| formula | space group | theory | calculated smallest valence-to-conduction band separation at the same k-point [eV] | bandgap calculated with spin–orbit coupling (SOC) [eV] | calculated lowest direct energy gap with spin–orbit effects [eV] |
|---|---|---|---|---|---|
| LuYO3 | C2 | HSE | 5.57 | 5.54 | 5.54 |